DFT results

PBEsol run on RuW2Ta2 in I4/mmm, neutral tungsten monovacancy, 25-atom host supercell, chemical potentials taken from the elemental phases finished: energy of formation = 3.27 eV
MACE-MPA-0 (machine-learned potential) run on Y3RuO6 in R-3, neutral Cu interstitial, 40-atom cell, from the pure elements (remark: doubtful: it relaxed to a cell whose proportions differ from the given one's by over 8%) finished: energy of formation = 2.52 eV
r2SCAN run on BiPt2Sb in P-6m2, neutral platinum self-interstitial, 32-atom host supercell, chemical potentials taken from the elemental phases finished: energy of formation = 1.13 eV
r²SCAN+rVV10 run on FeBaTeO6 in P312, neutral oxygen monovacancy, 27-atom host supercell, chemical potentials taken from the elemental phases finished: energy of formation = 1.40 eV
PET-OMat-S (machine-learned potential) run on Ga2In6P3As5 in P1, neutral phosphorus monovacancy (next to 2 Ga and 2 In), 32-atom host supercell, chemical potentials taken from the elemental phases finished: energy of formation = 2.31 eV
r²SCAN+D3(BJ) run on Sc4PdCu2Ga in R-3m, neutral Cu vacancy, 32-atom cell, from the pure elements finished: energy of formation = 1.09 eV
r2SCAN run on Cs3RbBr4 in I4/mmm, neutral O interstitial, 32-atom cell, from the pure elements finished: energy of formation = 1.20 eV
r2SCAN run on Ga3Pd4La2Si in C222, neutral palladium monovacancy (site 3 of 3), 30-atom host supercell, chemical potentials taken from the elemental phases finished: energy of formation = 2.06 eV